RhSbO<sub>4</sub> (I4<sub>1</sub>md, tetragonal) was studied in r2SCAN, where its O 2p orbital occupancy per atom equals 5.0 and its band center ε_2p − E<sub>VBM</sub> of occupied O states equals -4.90 eV.
MgHfPd<sub>2</sub>Ga<sub>2</sub> (P-3m1, trigonal) was studied in r2SCAN, where its Ga 4p orbital occupancy per atom equals 2.6 and its centre of gravity of the occupied Ga 4p states with respect to the Fermi energy equals -2.98 eV.
Within r2SCAN, CeCr<sub>2</sub>Si<sub>2</sub>C (P4/mmm, tetragonal) is found to have a Ce 5d orbital occupancy per atom of 2.5, a Ce 4f orbital occupancy per atom of 1.1, a centre of gravity of the occupied Ce 4f states with respect to the Fermi energy of -0.80 eV, a Cr 3d orbital occupancy per atom of 5.1, a centre of gravity of the occupied Cr 3d states with respect to the Fermi energy of -2.62 eV and a Si 3p orbital occupancy per atom of 2.7.
Within r2SCAN, Ti<sub>4</sub>Al (Imma, orthorhombic) is found to have a Ti 3d orbital occupancy per atom of 3.0, a centre of gravity of the occupied Ti 3d states with respect to the Fermi energy of -1.23 eV, an Al 3p orbital occupancy per atom of 2.7 and a centre of gravity of the occupied Al 3p states with respect to the Fermi energy of -2.29 eV.
GeNbTe (P4/nmm) was studied in r2SCAN+rVV10, where its Ge 4s orbital occupancy per atom equals 1.2, its centre of gravity of the occupied Ge 4s states with respect to the Fermi energy equals -9.55 eV, its Ge 4p orbital occupancy per atom equals 2.7, its Nb 4d orbital occupancy per atom equals 4.4, its centre of gravity of the occupied Nb 4d states with respect to the Fermi energy equals -2.81 eV and its Te 5s orbital occupancy per atom equals 1.8.
Within r2SCAN+rVV10, qtz-C<sub>8</sub>H<sub>4</sub>F<sub>6</sub>N<sub>4</sub>Zn is found to have a H 1s orbital occupancy per atom of 0.7, a band center ε_1s − E<sub>VBM</sub> of occupied H states of -6.16 eV, a F 2p orbital occupancy per atom of 5.1 and a band center ε_2p − E<sub>VBM</sub> of occupied F states of -5.79 eV.
Within r2SCAN+rVV10, FrCeCdTe<sub>3</sub> (Cmcm, orthorhombic) is found to have a Ce 5d orbital occupancy per atom of 1.8, a Ce 4f orbital occupancy per atom of 1.3, a band center ε_4f − E<sub>VBM</sub> of occupied Ce states of -0.16 eV, a Cd 4d orbital occupancy per atom of 10, a band center ε_4d − E<sub>VBM</sub> of occupied Cd states of -8.99 eV and a Te 5s orbital occupancy per atom of 1.8.
Within r2SCAN, thallium thiocyanate (TlSCN) (Pbcm, orthorhombic) is found to have a Tl 6s orbital occupancy per atom of 1.9, a band center ε_6s − E<sub>VBM</sub> of occupied Tl states of -3.91 eV, a Tl 6p orbital occupancy per atom of 0.6, a band center ε_6p − E<sub>VBM</sub> of occupied Tl states of -3.88 eV, a C 2p orbital occupancy per atom of 2.1 and a band center ε_2p − E<sub>VBM</sub> of occupied C states of -4.56 eV.
Within r2SCAN, Y<sub>3</sub>SnS<sub>2</sub> (P-3m1, trigonal) is found to have an Y 4d orbital occupancy per atom of 2.1, a Sn 5s orbital occupancy per atom of 1.4, a centre of gravity of the occupied Sn 5s states with respect to the Fermi energy of -7.40 eV, a Sn 5p orbital occupancy per atom of 3.0, a centre of gravity of the occupied Sn 5p states with respect to the Fermi energy of -1.96 eV and a S 3p orbital occupancy per atom of 4.6.
BaFeIrP<sub>2</sub> (I-4m2, tetragonal) was studied in r2SCAN, where its P 3p orbital occupancy per atom equals 4.0 and its centre of gravity of the occupied P 3p states with respect to the Fermi energy equals -4.55 eV.
Within r2SCAN+rVV10, C<sub>3</sub>H<sub>5</sub>BrCuN<sub>3</sub>S (P2<sub>1</sub>/c, monoclinic) is found to have a H 1s orbital occupancy per atom of 0.6, a band center ε_1s − E<sub>VBM</sub> of occupied H states of -7.34 eV, a S 3p orbital occupancy per atom of 4.4, a band center ε_3p − E<sub>VBM</sub> of occupied S states of -3.87 eV, a Br 4p orbital occupancy per atom of 5.6 and a band center ε_4p − E<sub>VBM</sub> of occupied Br states of -2.99 eV.
Ba<sub>6</sub>RhPt<sub>2</sub>Ag (R3, rhombohedral) was studied in r2SCAN, where its Ba 5p orbital occupancy per atom equals 6.0, its centre of gravity of the occupied Ba 5p states with respect to the Fermi energy equals -13.96 eV, its Rh 4d orbital occupancy per atom equals 9.1, its centre of gravity of the occupied Rh 4d states with respect to the Fermi energy equals -1.59 eV, its Pt 5d orbital occupancy per atom equals 9.5 and its centre of gravity of the occupied Pt 5d states with respect to the Fermi energy equals -2.72 eV.
Within r2SCAN, Ir<sub>5</sub>Zn<sub>2</sub>SiB<sub>2</sub> (P4/mbm, tetragonal) is found to have a B 2p orbital occupancy per atom of 2.6 and a centre of gravity of the occupied B 2p states with respect to the Fermi energy of -5.94 eV.
Within r2SCAN, SrSc<sub>4</sub>Mg<sub>5</sub> (P4/mmm, tetragonal) is found to have a Sc 3d orbital occupancy per atom of 2.1 and a centre of gravity of the occupied Sc 3d states with respect to the Fermi energy of -0.88 eV.
MnScAlS4 (Imma) was studied in r2SCAN, where its Mn 3d orbital occupancy per atom equals 5.3, its band center ε_3d − E<sub>VBM</sub> of occupied Mn states equals -2.91 eV, its Sc 3d orbital occupancy per atom equals 1.6, its Al 3p orbital occupancy per atom equals 1.6, its S 3p orbital occupancy per atom equals 4.9 and its band center ε_3p − E<sub>VBM</sub> of occupied S states equals -3.35 eV.
Mg8Ni (I4/mmm) was studied in r2SCAN, where its Ni 3d orbital occupancy per atom equals 9.2 and its centre of gravity of the occupied Ni 3d states with respect to the Fermi energy equals -1.52 eV.
Within r2SCAN+rVV10, Ba<sub>6</sub>Bi<sub>2</sub>NF (Fm-3m, cubic) is found to have a Ba 5p orbital occupancy per atom of 6.0, a centre of gravity of the occupied Ba 5p states with respect to the Fermi energy of -14.78 eV, a Bi 6s orbital occupancy per atom of 1.8, a centre of gravity of the occupied Bi 6s states with respect to the Fermi energy of -10.98 eV, a Bi 6p orbital occupancy per atom of 4.7 and a centre of gravity of the occupied Bi 6p states with respect to the Fermi energy of -2.56 eV.
Within r2SCAN, Ba<sub>5</sub>SiO<sub>4</sub>Cl<sub>6</sub> (C2/c, monoclinic) is found to have a Ba 5p orbital occupancy per atom of 5.9, a band center ε_5p − E<sub>VBM</sub> of occupied Ba states of -10.67 eV, a Si 3p orbital occupancy per atom of 0.9, a band center ε_3p − E<sub>VBM</sub> of occupied Si states of -2.98 eV, an O 2p orbital occupancy per atom of 5.3 and a band center ε_2p − E<sub>VBM</sub> of occupied O states of -1.43 eV.
FeTi6N4 (Cmcm) was studied in r2SCAN, where its Fe 3d orbital occupancy per atom equals 6.9, its centre of gravity of the occupied Fe 3d states with respect to the Fermi energy equals -1.90 eV, its Ti 3d orbital occupancy per atom equals 2.6, its centre of gravity of the occupied Ti 3d states with respect to the Fermi energy equals -3.01 eV, its N 2p orbital occupancy per atom equals 4.2 and its centre of gravity of the occupied N 2p states with respect to the Fermi energy equals -5.43 eV.
Within r2SCAN, Ag6ZnAl3 (P21/m) is found to have an Ag 4d orbital occupancy per atom of 9.8, a centre of gravity of the occupied Ag 4d states with respect to the Fermi energy of -5.48 eV, a Zn 3d orbital occupancy per atom of 10, a centre of gravity of the occupied Zn 3d states with respect to the Fermi energy of -7.79 eV, an Al 3p orbital occupancy per atom of 2.6 and a centre of gravity of the occupied Al 3p states with respect to the Fermi energy of -3.94 eV.
La3Ni2Sn3 (Cmcm) was studied in r2SCAN, where its Sn 5s orbital occupancy per atom equals 1.4, its centre of gravity of the occupied Sn 5s states with respect to the Fermi energy equals -7.31 eV, its Sn 5p orbital occupancy per atom equals 2.9 and its centre of gravity of the occupied Sn 5p states with respect to the Fermi energy equals -2.10 eV.
Within r2SCAN, α-zirconium (P6<sub>3</sub>/mmc, hexagonal) is found to have a Zr 4d orbital occupancy per atom of 3.1 and a centre of gravity of the occupied Zr 4d states with respect to the Fermi energy of -1.57 eV.
Sr<sub>2</sub>Rh<sub>2</sub>Al<sub>3</sub> (C2/m, monoclinic) was studied in r2SCAN, where its Rh 4d orbital occupancy per atom equals 8.7, its centre of gravity of the occupied Rh 4d states with respect to the Fermi energy equals -2.47 eV, its Al 3p orbital occupancy per atom equals 2.3 and its centre of gravity of the occupied Al 3p states with respect to the Fermi energy equals -2.72 eV.
Ba<sub>3</sub>SiO (Pm-3m, cubic) was studied in r2SCAN+rVV10, where its Ba 5p orbital occupancy per atom equals 5.9, its centre of gravity of the occupied Ba 5p states with respect to the Fermi energy equals -14.07 eV, its Si 3p orbital occupancy per atom equals 4.2, its centre of gravity of the occupied Si 3p states with respect to the Fermi energy equals -0.97 eV, its O 2p orbital occupancy per atom equals 5.3 and its centre of gravity of the occupied O 2p states with respect to the Fermi energy equals -4.01 eV.